First-principles data

PBEsol+DMFT gives Fe replacing Hg in cinnabar-type HgTe (1 of 12 replaced) a maximum PM-phase persistent d-shell moment of 3.891 μ_B and a largest unscreened (instantaneous) d-shell local moment of 3.918 μ_B.
DFT (r2SCAN) predicts that Co substituting for Ru (site 2 of 2) in NbRu3 (space group I4/mmm) (1 in 24) has a DOS within ~0.4 eV of EF of 1.015 states/eV per atom.
hybrid DFT (HSE06) predicts that the (010) surface plane of V3C2 (space group Cmcm) (9.3 Å thick layer) (remark: doubtful: it includes the strain energy of another functional's geometry) has a surface energy σ of 4.08 J/m².
r2SCAN+rVV10 predicts that a neutral Rh-on-Mo antisite (site 3 of 3) in Mo3Rh5 (space group Amm2) (32-atom cell, Rh-rich) has a formation enthalpy of -0.40 eV.
HSE03 predicts that the (100) surface plane of Tl3Na2Br5 (space group C2/m) (12.7 Å thick layer) has an ionisation energy of 6.19 eV.
DFT (r2SCAN) predicts that the (110) surface plane of CrMo3 (space group P4/mmm) (8.7 Å thick layer) has a surface energy σ of 3.02 J/m².
hybrid DFT (HSE06) gives the (010) surface plane of SnRuLa3 (space group P21/m) (7.2 Å thick layer) (remark: doubtful: it includes the strain energy of another functional's geometry) a surface energy σ of 0.92 J/m².
SCAN gives the (010) surface plane of LaAcS4 (space group Cm) (10.3 Å thick layer) an ionisation energy of 4.92 eV.
DFT (PBEsol) gives a neutral Pt-site vacancy in PtSeTe (space group P21/m) (24-atom cell, chemical potentials of the pure elements) a formation enthalpy of 1.94 eV.
hybrid DFT (HSE06) predicts that neutral interstitial P in Ni3RuY2P4 (space group P-4m2) (30-atom cell, chemical potentials of the pure elements) (remark: doubtful: it includes the strain energy of another functional's geometry) has a formation enthalpy of 2.90 eV.
hybrid DFT (HSE06) predicts that Hf4AuGaN2 (space group P-6m2) (remark: doubtful: it includes the strain energy of another functional's geometry) has a formation energy of -1.15 eV per atom.
HSE03+SOC predicts that the (100) surface plane of Bi2CdCa2 (space group Cmc21) (4.7 Å thick layer) has a calculated band-gap energy of 0.56 eV.
DFT (PBEsol) gives GaBaLiP2 (space group C2/m) a formation energy of -0.81 eV per atom.
SCAN+rVV10 predicts that Sn replacing Sb in VTi6Sb2 (space group P-62m) (1 of 6 replaced) has a DOS within ~0.4 eV of EF of 0.961 states/eV per atom.
hybrid DFT (HSE06) predicts that a film, in (10-10) orientation, of Mo2VCsO8 (slab thickness of about 15 Å) has a calculated band-gap energy of 1.24 eV.
MACE-MPA-0 (machine-learned potential) predicts that ZrCoNiZn (space group F-43m) has an average volume per atom of 14.1 A^3/atom.
BLYP gives a neutral Cu-site vacancy in AuCuBa2O4 (space group P4/mmm) (32-atom cell, chemical potentials of the pure elements) (remark: doubtful: it includes the strain energy of another functional's geometry) a formation enthalpy of 2.22 eV.
DFT (PBEsol) gives Pd substituting for Rh (4-fold site) in YRh6Si4 (space group P-6m2) (1 in 18) a DOS within ~0.4 eV of EF of 0.365 states/eV per atom.
optB86b-vdW predicts that Sc3Ag2RhGe3 (space group Amm2) has a DOS within ~0.4 eV of EF of 0.497 states/eV per atom.
r2SCAN+D4 gives a neutral Ac vacancy in a sheet of Ac2SiBr2 (35-atom cell) (remark: doubtful) a total spin moment per cell of 1 μ_B.
DFT (PBEsol) predicts that AuTlThS3 (space group Cmcm) has a calculated band-gap energy of 1.55 eV.
DFT (PBEsol) predicts that a neutral In vacancy in ScIn2AlN4 (space group Amm2) (32-atom cell, from the pure elements) has a formation enthalpy of 6.38 eV.
hybrid DFT (HSE06) gives Cs3KAg2SbAs (space group Pm) a formation energy of -0.43 eV per atom.
DFT (r2SCAN) gives a neutral Pt-site vacancy (site 3 of 3) in Al3Pt4Sr2Si (space group C222) (30-atom cell, chemical potentials of the pure elements) (remark: doubtful: it includes the strain energy of another functional's geometry) a formation enthalpy of 3.30 eV.
hybrid DFT (HSE06) gives a neutral Al interstitial in In5Al2P4Sb3 (space group Cm) (42-atom cell) a calculated energy gap between occupied and unoccupied states of 0.000 eV.
DFT (PBEsol) predicts that the (001) surface plane of WTa2C3 (space group I4/mmm) (13.2 Å thick layer) has a DOS within ~0.2 eV of EF of 0.403 states/eV per atom.
DFT (PBEsol) predicts that Al substituting for Cu in KCuF3 (space group Pm-3m) (1 in 7) has a substitution energy of -7.33 eV.
PET-OMAD-S (machine-learned potential) predicts that Hg substituting for In in rock-salt InN (space group Fm-3m) (1 in 16) has a substitution energy of 2.67 eV.
DFT (PBEsol) gives SrPb2SnTe4 (space group P4/mmm) an average volume per atom of 33.7 A^3/atom.
DFT (r2SCAN) predicts that N replacing O (next to 1 Bi and 2 Ga) in BiGaO4 (space group Cmmm) (1 of 16 replaced) has an a-axis length of 6.600 angstrom, a b-axis length of 6.708 angstrom, a unit-cell edge length c of 3.240 angstrom, a ⟨dNN⟩ (dopant site, 3-fold coordination) of 2.084 angstrom and a ΔV/V (per-atom volumes) of 1.061 %.
DFT (r2SCAN) predicts that Sn replacing In (site 1 of 2) in In6ZnY (space group P4/mmm) (1 of 24 replaced) has a substitution energy of 0.09 eV.
hybrid DFT (HSE06) predicts that a (101) film of EuAgSeF (about 11 Å thick) has a net magnetic moment μ of 1.75 μ_B/atom.